ωB97X-D3(BJ) gives the transition structure for gas-phase silyl-group transfer between Sn(CH3)4 and SiH4 to form Sn(SiH3)(CH3)3 and CH4 (singlet path) a Sn-C distance (breaking bond) of 2.40 Å, a Sn-C Mayer bond order (breaking bond) of 0.50, a H-Si distance (breaking bond) of 2.08 Å, a H-Si Mayer bond order (breaking bond) of 0.40, a Sn-Si distance (forming bond) of 3.15 Å and a Sn-Si Mayer bond order (forming bond) of 0.28.
ωB97X-D3(BJ) predicts that gaseous SnMe(OH)3⁺ (doublet, cation of: trihydroxo(methyl)tin) has a Sn-C distance of 2.431 Å, a Sn-O distance (center to ligand) of 1.906 Å, a C-Sn-O angle of 99 degrees and a O-Sn-O angle of 118 degrees.
ωB97X-D3(BJ) predicts that gaseous SnEtCl3⁻ (doublet, anion of: trichloro(ethyl)tin) has a Sn-C distance (center to ligand) of 2.154 Å, a Sn-Cl distance (center to ligand) of 2.503 Å, a smallest C-Sn-Cl angle of 94 degrees, a largest C-Sn-Cl angle of 95 degrees, a smallest Cl-Sn-Cl angle of 119 degrees and a largest Cl-Sn-Cl angle of 120 degrees.
ωB97X-D3(BJ) gives gaseous Sn(CH2tBu)Cl3 (name: trichloro(neopentyl)tin) a Sn-C distance (center to ligand) of 2.113 Å, a Sn-Cl distance (center to ligand) of 2.302 Å, a smallest C-Sn-Cl angle of 110 degrees, a largest C-Sn-Cl angle of 119 degrees, a smallest Cl-Sn-Cl angle of 105 degrees and a largest Cl-Sn-Cl angle of 106 degrees.
ωB97X-D3(BJ) gives gaseous SnMe2I (name: iododimethyltin) a Sn-C distance (center to ligand) of 2.150 Å, a Sn-I distance of 2.668 Å, a C-Sn-C angle of 110 degrees and a C-Sn-I angle of 105 degrees.
ωB97X-D3(BJ) predicts that gaseous Sn(CH2tBu)Cl3⁺ (doublet, cation of: trichloro(neopentyl)tin) (remark: the ion is at best metastable) has a Sn-C distance (center to ligand) of 2.333 Å, a Sn-Cl distance (center to ligand) of 2.255 Å, a smallest C-Sn-Cl angle of 98 degrees, a largest C-Sn-Cl angle of 112 degrees, a smallest Cl-Sn-Cl angle of 114 degrees and a largest Cl-Sn-Cl angle of 115 degrees.
PBE0-D3(BJ) gives gaseous SnMe3(OSiMe3) a Sn-C distance (centre to ligand) of 2.132 Å, a Sn-O distance (centre to ligand) of 1.976 Å, an intrinsic atomic orbital charge on the central Sn of 1.38 e and a Bader charge on the central Sn of 1.83 e.
ωB97X-D3(BJ) gives gaseous SnMe(NH2)⁻ (doublet, anion of: amido(methyl)tin) a Sn-C distance of 2.232 Å, a Sn-N distance of 2.142 Å and a C-Sn-N angle of 90 degrees.
ωB97X-D3(BJ) predicts that gaseous SnMe3Et (name: ethyltrimethyltin) has a Sn-C distance (center to ligand) of 2.141 Å, a smallest C-Sn-C angle of 109 degrees and a largest C-Sn-C angle of 110 degrees.
ωB97X-D3(BJ) gives gaseous SnMe2 (name: dimethyltin) a Sn-C distance (center to ligand) of 2.178 Å and a C-Sn-C angle of 93 degrees.
ωB97X-D3(BJ) predicts that gaseous Sn(tBu)(NMe2)2⁻ (singlet, anion of: (tert-butyl)bis(dimethylamido)tin) has a Sn-C distance (center to ligand) of 2.269 Å, a shortest Sn-N distance (center to ligand) of 2.114 Å, a longest Sn-N distance (center to ligand) of 2.143 Å, a smallest C-Sn-N angle of 96 degrees, a largest C-Sn-N angle of 99 degrees and a N-Sn-N angle of 91 degrees.
ωB97X-D3(BJ) predicts that gaseous SnMeBr3⁻ (doublet, anion of: tribromo(methyl)tin) has a Sn-C distance of 2.147 Å, a shortest Sn-Br distance (center to ligand) of 2.635 Å, a longest Sn-Br distance (center to ligand) of 2.653 Å, a smallest Br-Sn-Br angle of 117 degrees, a largest Br-Sn-Br angle of 121 degrees and a smallest Br-Sn-C angle of 95 degrees.